DFT results

orthorhombic Ba₃In₂Ge₃ (space group Cmcm) / r²SCAN / colour CIELAB (L*): 76 / colour CIELAB (a*): 0.00 / colour CIELAB (b*): -3 / colour CIELAB (C*): 3
tetragonal NbVAl₆ (space group P4/mmm) / r²SCAN / colour CIELAB (L*): 79 / colour CIELAB (a*): -2 / colour CIELAB (b*): -2 / colour CIELAB (C*): 3
orthorhombic CaAg₅Ga₂ (space group Immm) / r²SCAN / colour CIELAB (L*): 89 / colour CIELAB (a*): -2 / colour CIELAB (b*): 11 / colour CIELAB (C*): 11
tetragonal Zr₄TiFe₅ (space group P4/mmm) / r²SCAN / colour CIELAB (L*): 76 / colour CIELAB (a*): -1 / colour CIELAB (b*): 0.00 / colour CIELAB (C*): 1
orthorhombic SrLaPt₂ (space group Amm2) / r²SCAN / colour CIELAB (L*): 73 / colour CIELAB (a*): 0.00 / colour CIELAB (b*): -3 / colour CIELAB (C*): 3
Mg7Pt2Au2 (space group Imm2) / r²SCAN / colour CIELAB (L*): 86 / colour CIELAB (a*): 3 / colour CIELAB (b*): 1 / colour CIELAB (C*): 3
trigonal HfZrInC (space group P3̄m1) / r²SCAN / colour CIELAB (L*): 76 / colour CIELAB (a*): -2 / colour CIELAB (b*): 2 / colour CIELAB (C*): 3
trigonal Yb₃Co₂H₁₂ (space group P3̄m1) / r²SCAN / colour CIELAB (L*): 42 / colour CIELAB (a*): -1 / colour CIELAB (b*): -9 / colour CIELAB (C*): 9
Ag5Au2Ge (space group Pbam) / r²SCAN / colour CIELAB (L*): 89 / colour CIELAB (a*): -1 / colour CIELAB (b*): 5 / colour CIELAB (C*): 5
cubic AgIn₃ (space group Pm3̄m) / r²SCAN / colour CIELAB (L*): 94 / colour CIELAB (a*): -1 / colour CIELAB (b*): 2 / colour CIELAB (C*): 2
orthorhombic CaTaNb₂O₈ (space group Cmmm) / r²SCAN / colour CIELAB (L*): 45 / colour CIELAB (a*): -2 / colour CIELAB (b*): -6 / colour CIELAB (C*): 6
Sc5Pt4Si6 (space group Immm) / r²SCAN / colour CIELAB (L*): 75 / colour CIELAB (a*): 0.00 / colour CIELAB (b*): 0.00 / colour CIELAB (C*): 0.00